Computed values

[HISS] tetragonal ordered MgS₀.₅Se₀.₅(110) (I4̄2d, no. 122), 10.2 Å thick layer: electron affinity χ = 2.81 eV
[PBEsol+DMFT] tetragonal Mn₂CoGe (P4/mmm, no. 123), arsenic substitutional on germanium (AsGe), 1/8 substitution: largest screened d-shell local moment in the paramagnetic phase = 2.408 Bohr magnetons, maximum equal-time d-shell moment = 2.884 Bohr magnetons
[HSE12] In4AlN5 (I-4m2), (100) surface, 6.9 Å film (remark: doubtful: the cells may differ in a second way, such as a distortion that only some of them made, so their differences needn't come from the stated change): electron affinity χ = 4.22 eV
[r²SCAN] orthorhombic La₃Bi₂Te (Immm, no. 71): electronic DOS in a window of about ±0.4 eV centered on the Fermi energy = 0.403 states/eV per atom
[GGA-PBEsol] triclinic NiTe₂V₂O₁₀ (P1̄, no. 2), neutral missing oxygen atom (Va_O) (next to 1 Ni and 2 Te), 30-atom simulation cell: mean radial displacement of the defect's first coordination shell (positive outward) = 0.007 Å, largest atomic shift in the host crystal = 0.313 Å
[LDA+U] LiH3NI (P21), Ni substituting for Li, 1 in 12: net spin magnetic moment per cell = 1 Bohr magnetons, maximum site-projected spin moment = 0.944 Bohr magnetons
[r2SCAN+SOC] ZrAgCu (P-6m2): electronic DOS in a window of about ±0.4 eV centered on the Fermi energy = 0.623 states/eV per atom
[r²SCAN] Hf3TiCrN4 (Cm): electronic DOS in a window of about ±0.4 eV centered on the Fermi energy = 0.367 states/eV per atom, spin polarization P close to the Fermi level = -5.15 %, maximum site-projected spin moment = 2.107 Bohr magnetons, enthalpy of mixing ΔH_mix from the I4/m end members Ti₄CrN₄ and Hf₄CrN₄ = 11.72 meV/atom
[HSE] hexagonal Ni₃Zn₄ (P6₃/m, no. 176), neutral carbon in an interstitial position (Cᵢ), 28-atom simulation cell: electronic DOS in a window of about ±0.4 eV centered on the Fermi energy = 0.295 states/eV per atom
[r2SCAN+D3(BJ)-ATM] hexagonal FrZnAs (P6₃/mmc, no. 194): calculated width of the largest electronic gap close to EF = 0.461 eV, calculated HOMO-LUMO gap = 0.461 eV
[HSE] orthorhombic Zr₂PtSi₂Ge(100) (Pmn2₁, no. 31), 4.0 Å thick layer (remark: doubtful: it includes the strain energy of another functional's geometry): E_surf = 1.57 J m⁻²
[r2SCAN+D3(BJ)-ATM] β-Y2Si2O7 (C2/m), Ca substituting for Y, 1 in 6: net spin magnetic moment per cell = 1 Bohr magnetons, maximum site-projected spin moment = 0.248 Bohr magnetons
[r2SCAN+D3(BJ)] trigonal Hf₂PtS₅Se (P3m1, no. 156), tellurium substitutional on selenium (TeSe), 1/4 substitution: lattice parameter a = 3.619 Å, cell parameter along the c axis = 17.16 Å, mean dopant–neighbour distance over the 3 closest atoms = 2.853 Å, volumetric strain based on volume per atom = 1.025 %
[PET-MAD-S 1.6 (machine-learned potential)] tetragonal MgSc₇Rh₂Ag₆ (I4mm, no. 107): Voigt–Reuss–Hill shear modulus = 34.63 GPa, Young's modulus (Voigt–Reuss–Hill average) = 91.70 GPa, maximum zone-centre phonon frequency ω_max of the modelled cell = 264.2 cm-1, enthalpy of mixing ΔH_mix from the P4/mmm end members Sc₄RhAg₃ and Mg₄RhAg₃ = 9.264 meV/atom, Poisson's ratio νH in the Hill approximation = 0.324, longitudinal sound speed in the polycrystalline material = 4.501 km s⁻¹
[SG4] baryte-type caesium permanganate: calculated E_gap = 2.39 eV
[GGA-PBEsol] Ti2Cu3Si (P63/mmc), (10-10) surface, 8.4 Å film: E_surf = 2.11 J m⁻²